HSE06 hybrid DFT predicts that Si on Al's site next to a vacancy of Al in alpha-Al2O3 in R-3c (in its lowest form at each charge) (remark: not checked against measurements) has an acceptor ionization energy (0/-1) of 1.33 eV, a dε(0/-1)/dP, referenced to the VBM of 0 meV/GPa and a d[E$_{C}$ − ε(0/-1)]/dP of 51 meV/GPa.
DD-PBE0 + transition-state theory with r2SCAN prefactors predicts that interstitial H in amorphous In-Ga-Zn oxide (In:Ga:Zn = 1:2:1) (171-atom sample no. 3) (remark: a learned potential made the glass; the activation energy is too high, to judge by measurements) has an activation energy of the defect's diffusivity at charge +1, 100 to 400 °C of 1.28 eV and a lg(D$_{0}$ / cm² s⁻¹), charge state +1, Arrhenius fit over 100–400 °C of -1.1.
HSE06 ΔSCF on r2SCAN+rVV10 geometries predicts that a C atom (bonded to H, O and 2 C) of intact adsorbed AlMe2(OiPr) on (3NH$_{2}$ + NH$_{3}$)/AlN(0001) with one adsorbate on each top-layer Al (at a coverage of 1.00/nm²) (remark: not checked against measurements; the slab has an unscreened polarization field) has a C 1s core-level shift (CLS) referenced to the C atom with H, O and 2 C neighbors in gas-phase Al(CH3)2(OiPr) of -1.55 eV.
B2GP-PLYP-D3(BJ)//ωB97X-D3(BJ) predicts that the dissociative (e,2e) reaction of gas-phase WO$_{2}$Cl$_{2}$ leading to neutral WOCl$_{2}$ and the O⁺ ion (remark: not checked against measurements; a ground state's spin is unsure) has a thermochemical onset at 0 K of 20.97 eV.
GGA-PBEsol gives the band of the torsion of OH bonded to Si (2 modes per cell) at the reacting site before the step Hf-O-H* + SiCl4 → Hf-O-SiCl3* + HCl (earlier: HfCl4 binds at O-H and loses Cl as HCl, then H2O replaces the grafted group's Cl with OH, releasing HCl (three times)) on OH-terminated α-cristobalite SiO$_{2}$(101) with 4.9 single Si-OH groups per nm² (A$_{cell}$ = 1.6 nm²) (remark: such values missed their lab check in r2SCAN+rVV10) an intensity-weighted band centre (harmonic) of 869 cm^-1.
r2SCAN+rVV10 predicts that In$_\text{W}$ in 2H-tungsten diselenide (remark: this charge state isn't settled) has a shortest In–Se bond length, q = -1 of 2.65 Å and an off-centre displacement of the In atom at charge -1 of 0.07 Å.
RPBE ΔSCF on r2SCAN+rVV10 geometries gives a Cl atom (bonded to 3 Mo of the surface; one of 2 alike) of reacted Cl2 (split into 2 × Cl (on Mo)) on clean Mo(110) (at a coverage of 0.89/nm²) (remark: other products may be lower) a binding energy of the Cl 2p3/2 photoemission line (zero at the Fermi level, calibrated using one measured line) of 199.46 eV.
rev-vdW-DF2 on r2SCAN+rVV10 geometries gives isolated Mo atom on a suspended pristine 1H-MoTe$_{2}$ monolayer (remark: not checked against measurements; a trap on the path costs more to leave; assumes that the spin changes freely) an activation energy for penetration of the sheet from the site where it lands of 0.71 eV.
HSE06 hybrid DFT gives trigonal nickel copper antimonide NiCuSb$_{2}$ in P$\bar{3}$m1 (remark: not checked against measurements) a spin-summed Fermi surface area of 25.7 Å⁻², an average Fermi velocity of 11.0 ×10⁵ m/s and a N(E$_{F}$) of 0.285 states/(eV atom).
r2SCAN+rVV10 predicts that a free-standing (100) film of 8 cation layers cut from tetragonal (P42/nmc) HfO2 (indexed on a 3.6 × 3.6 × 5.2 Å cell, with 1 H2O taken up on each face per 37 Å² cell) (remark: not checked against measurements; it may have no barrier to the lower form; only metastable) has an in-plane polar displacement of cations relative to anions at the film centre (magnitude) of 0.024 Å and a size of the out-of-plane polar shift between the cation and anion sublattices in the middle of the film of 0.003 Å.
PBEsol on HSE06 geometries gives an O vacancy (charge +2; 2.7 Å into the amorphous SiO2 from the interface; nearest its centre are O at 2.2 Å, O at 2.2 Å and Si at 2.5 Å) in a stack of SiO2 on Si3N4 (remark: atoms' shifts narrowly missed their lab check; one small model of the interface) a defect-induced O 1s core-level binding energy shift (initial-state approximation, single atom at 2.2 Å from the defect centre, lower-valued of 2 groups there) of 1.97 eV, a defect-induced initial-state O 1s binding-energy shift for one atom 2.2 Å from the defect center (higher-valued of 2 site types at that distance) of 2.98 eV, an initial-state Si 2p binding energy shift due to the defect, for a single atom 2.5 Å from the defect centre of 2.68 eV, an initial-state Si 2p binding energy shift due to the defect, for a single atom 2.6 Å from the defect centre of 1.90 eV, an initial-state O 1s binding energy shift due to the defect, for a single atom 3.0 Å from the defect centre of 1.87 eV and an initial-state O 1s binding energy shift due to the defect, for a single atom 3.1 Å from the defect centre of 2.74 eV.
RPBE ΔSCF on r2SCAN+rVV10 geometries predicts that a surface Co atom (bonded to 7 Si, and to O of the adsorbate; 0.6 Å below the adsorbate-free surface's top heavy atom) beside reacted H2O2 (split into OH (on Si) and OH (on Co and Si)) on CoSi$_{2}$(111) (bare, Si-Co-Si termination) (at a coverage of 0.91/nm²) (remark: its lab check passed, but had no case like this; other products may be lower) has a Co 2p3/2 chemical shift referenced to the substrate's own Co 2p3/2 line of -0.31 eV.
CCSD(T)//ωB97X-D3(BJ) gives the dissociative attachment process e + As(O)H$_{2}$ → H + As(O)H⁻ in the gas phase (remark: not checked against measurements) a thermochemical onset at 0 K of 0.29 eV.
rev-vdW-DF2//r2SCAN+rVV10 gives the ligand transfer F* + SiBr4 → Br* + SiFBr3, which hands Br to a top Ga atom (originally bonded to 3 F and 2 O) on fluorinated beta-Ga$_{2}$O$_{3}$(010), 11.6 F/nm² (A = 1.37 nm² per surface cell) (remark: not checked against measurements; the surface is metastable, as it has a lower form) an adsorption energy of the unreacted molecule (negative = exothermic) of -0.68 eV, a reaction energy at infinite separation of both reactants and products of -0.94 eV, a reaction energy from the separated reactants to the adsorbed products, before desorption of -1.37 eV, an energy of the desorbed gaseous product relative to its adsorbed state of 0.44 eV and an overall reaction energy for the lowest-energy surface structure found, separated reactants to separated products of -1.07 eV.
r2SCAN meta-GGA predicts that a Ga dangling bond (backed by three As) with added H near the interface of Al2O3 on In0.5Ga0.5As(110) (depth 0.8 Å in In$_{0.5}$Ga$_{0.5}$As, interface 2 = lower (110) In$_{0.5}$Ga$_{0.5}$As face meeting Al$_{2}$O$_{3}$) (remark: one site in one model; a lower structure may be missing; not checked against measurements) has a final-minus-initial energy of the passivation reaction, exchanging atoms with molecular H$_{2}$, at E$_{F}$ = E$_{v}$ + E$_{g}$/2 of In$_{0.5}$Ga$_{0.5}$As of 0.06 eV.
r2SCAN meta-GGA gives oxygen vacancy occupied by one hydrogen atom in amorphous InGaZnO$_{4}$ (quench rate 270 K/ps) (averaged across sites) (remark: a learned potential made the glass; not checked against measurements; the RPA puts such levels lower in energy; leaves out sites that trap nothing, so probably too deep for the whole film; some of its traps are shallow in r2SCAN, and may ionise in a larger cell) a (+1/-1) transition level below the conduction band of -0.78 eV and a +1/-1 defect level depth below the conduction band edge (positive = below E$_{C}$), after any hop to a lower-energy site in each charge state of -0.89 eV.
optB88-vdW//rev-vdW-DF2 predicts that the reaction SiF2CH3* → SiFCH3* + F* on Ni-terminated δ-Ni2Si(100) (axes b < a < c) (remark: not checked against measurements) has a reaction energy relative to isolated adsorbed species, without coadsorbate interactions of 0.65 eV.
DD-PBE0 predicts that F on O's site in amorphous In-Zn oxide (In:Zn = 2:1) (Fermi level at the conduction band minimum, against ½F2 and ½O2) (remark: a learned potential made the glass; not checked against measurements; only 8 of 16 sites gave a value; the sites that gave a value needn't be typical; some sites trap no further electrons; some of its traps are shallow in r2SCAN, and may ionise in a larger cell) has a standard deviation of the defect formation energy across sites (q = -1) of 0.59 eV.
rev-vdW-DF2//r2SCAN+rVV10 predicts that the etch step (*Ge)2(*GeH)Si(OH) + HF(g) → (*Ge)2(*GeH)SiF + H2O(g) (HF replacing OH) on Si$_{0.5}$Ge$_{0.5}$(100) with Si–OH and Ge–H on every dimer, alternating between the two sides of the row (attack on the 1.66 Å bond of the Si with pre-reaction bonds to O (1.66 Å) and Ge (2.39, 2.39, 2.46 Å), in a cell of 1.22 nm²) (remark: r2SCAN+rVV10 missed its lab check on barriers; one random arrangement of the alloy) has a reaction barrier measured from the adsorbed initial state of 1.04 eV, a relative TS energy (separated reactants = 0) of 0.38 eV and a backward barrier from the surface-bound products of 1.19 eV.
ωB97M-V//ωB97X-D3(BJ) gives the gas-phase dissociation AlCl(NMe2)2⁻ → Al(NMe2)2⁻ + Cl (remark: not checked against measurements) a ΔE$_{diss}$(0 K) of 4.19 eV.
GGA-PBEsol predicts that silicon as a solute on the (111) face of cubic copper in Fm$\bar{3}$m (Si adatom at an fcc hollow site on the terrace, unreconstructed vicinal (557) surface, A-type steps, terrace width 12.4 Å, one Si per 7.6 Å of step length) (remark: not checked against measurements; on a coarse k-mesh) has an energy above the most favorable adatom position on the terrace of 0.00 eV.
rev-vdW-DF2 gives an ordered monolayer of the phosphonic acid C4H11O3P (R-PO(OH)2 → RPO3* + H2, R = butyl) on clean Ru(0001) (2-molecule cell, 4.54 molecules/nm²) a gauche defect count of the molecular tails of 0 per cell, a mean count of surface attachment bonds of 3 per molecule and an average O(molecule)–Ru(surface) bond distance of 2.04 Å.
r2SCAN molecular dynamics gives one impact of a neutral 25 eV Ar atom on clean W(110) (projectile launched perpendicular to the surface, aimed to miss one top-layer tungsten atom by 1.57 Å and another by 1.69 Å, 0 K target, depths taken from the highest host atom, negative above it) (remark: one trajectory, not a mean) a slab KE at t = 170.5 fs of 4.84 eV and a slab KE at t = 380.5 fs of 7.00 eV.
r2SCAN + Boltzmann transport with a constant mean free path predicts that tetragonal hafnium palladium antimonide Hf$_{2}$PdSb$_{3}$ in P$\bar{4}$m2 (r2SCAN-relaxed structure) (remark: this method missed its lab check; so anisotropic that a polycrystal's value can lie far from the mean) has an apparent carrier density 1/(e·abs(⟨R$_{H}$⟩)) at 295 K of 1.20 ×10²² cm⁻³ and a 295 K Hall mobility per nm of MFP of 2.67 cm²/Vs.
r2SCAN+rVV10 + transition-state theory with a kT/h prefactor predicts that a Si dangling bond backed by two C and one N near the nitrided SiO$_{2}$/4H-SiC(11$\bar{2}$0) interface (0.6 Å into the 4H-SiC from interface 2, total charge 0, reaction: Si-H + H2O → Si-OH + H2) (remark: one path at one site in one model; an end point may not be fully relaxed; not checked against measurements) has a log₁₀ of the forward reaction rate (s⁻¹) including zero-point energy at 125 °C of 8.4, a log₁₀ of the forward reaction rate (s⁻¹) including zero-point energy at 400 °C of 10.5, a base-10 logarithm of the reverse rate constant (s⁻¹) including zero-point energy at 125 °C of -19.5 and a base-10 logarithm of the reverse rate constant (s⁻¹) including zero-point energy at 400 °C of -6.1.
r2SCAN+rVV10 predicts that Pca2₁ Hf$_{0.5}$Zr$_{0.5}$O$_{2}$ with 6.25% Ta on cation sites and 3.12% N on anion sites (stress-free, one Hf$_{15}$Zr$_{15}$Ta$_{2}$O$_{62}$N$_{2}$ SQS, most favourable unconstrained ferroelectric reversal path identified in a cell of 32 f.u.) (remark: not checked against measurements) has an energy barrier for polarization reversal of 58.1 meV per formula unit.
r2SCAN+rVV10 predicts that layered hexagonal phase of GaN containing zinc at 4.17% and zirconium at 4.17% of the cation sites, constrained to stay flat (unstressed, disorder represented by a single Ga$_{44}$Zn$_{2}$Zr$_{2}$N$_{48}$ quasirandom cell) has a mean net Bader charge of Ga of 1.70 e, a mean net Bader charge of Zn of 1.14 e, a mean net Bader charge of Zr of 2.33 e and a mean net Bader charge of N of -1.70 e.
rev-vdW-DF2 predicts that Al(C$_{2}$H$_{5}$)$_{2}$ on the Al/Ni-terminated (110) surface of NiAl has a net charge of the adsorbed species by Bader analysis of 0.47 e, a ΔΦ upon adsorption (1 adsorbate per 0.94 nm²) of -0.28 eV and an ω$_{max}$ of the adsorbate (harmonic) of 2979 cm^-1.
GGA-PBEsol gives the band of the Si-H stretch of SiH bonded to three Si (2 modes per cell) at the reacting site after the step Si2H6(g) → SiH3* + SiH3* (at two bonded surface atoms (bare Ge and bare Ge)) on otherwise H-covered Si(110) (1.3 nm² cell) (remark: the product may have lower forms) an intensity-weighted band centre (harmonic) of 2088 cm^-1.
r2SCAN meta-GGA gives an O atom (bonded to 3 Ga; 2.90 Å from the defect) at interstitial H (charge -1; as H on metal; nearest metals Zn at 1.6 Å, Ga at 2.2 Å, Ga at 2.4 Å, Ga at 2.9 Å and Ga at 3.0 Å) in amorphous Ga-Zn oxide (Ga:Zn = 1:1) (remark: such values missed their lab check; a learned potential made the glass; usually not the lowest form at this charge) a ¹⁷O quadrupole coupling constant (C_Q) of 5.33 MHz and a quadrupolar asymmetry of 0.59.
HSE06 on r2SCAN geometries gives an O atom (bonded to 3 In and 1 Zn; 4.00 Å from the defect) at interstitial H (charge -1; as a hydroxyl; nearest metals Zn at 2.5 Å, Zn at 2.5 Å, Zn at 2.6 Å, Zn at 2.6 Å and In at 2.7 Å) in non-crystalline In-Zn oxide of metal composition In:Zn = 1:2 (remark: such values missed their lab check; a learned potential made the glass; it may ionize in a larger cell; metals trap two of the electrons, and in HSE06 such forms are almost never as stable as charge +1; the sign means little, as η is near 1) a ¹⁷O quadrupole coupling constant (C_Q) of -2.37 MHz.
rev-vdW-DF2//r2SCAN+rVV10 gives the reaction Be (adatom) + Al (top layer) → Be (top layer) + Al (adatom) (an adatom's exchange into the top layer) on clean AlN(11-20) (1.07 nm² cell) (remark: not checked against measurements) an activation energy of 1.10 eV and a reverse barrier of 1.76 eV.